Simulation summary

DFT-PBEsol run on rhombohedral CdCrSe2 (R3m), uniaxial [11-20] strain of -2% finished: magnetization M = 1.00 μB per atom